Calculated properties

[PBEsol ΔSCF on r2SCAN+rVV10 geometries] α-cristobalite SiO2(101) surface with 4.9 single silanol groups per nm², N atom (in C16H36MgN4; bonded to H and 2 C; donating an H bond to O; one of 2 alike) of reacted bis(N,N'-diisopropylacetamidinato)magnesium (turned into C16H36MgN4 (with H2 from the slab, on O)), coverage = 0.61/nm2 (remark: not checked against measurements; other products may be lower): core-level N 1s binding-energy shift (relative to N bonded to 2 C and Mg in gaseous Mg(iPr-amd)2) = 2.18 eV
[LAK on r2SCAN geometries] InGaZnO4 in the amorphous state, Zn atom (neighbours O at 1.90, 1.99 and 1.99 Å; nearest metal Zn at 2.65 Å; 1.78 Å from the defect) at an O vacancy (charge +1; the missing O was bonded to 1 Ga and 3 Zn; nearest metals Zn at 1.8 Å, Zn at 1.9 Å, Zn at 2.6 Å, Ga at 3.0 Å and In at 3.4 Å) (remark: a learned potential made the glass; this form is never the stable one in HSE06): s-orbital spin population in the atom's PAW sphere = 0.051 electrons, np↑ − np↓ within the atomic PAW sphere = 0.051 electrons, d contribution to the atomic spin moment inside the PAW sphere = 0.008 electrons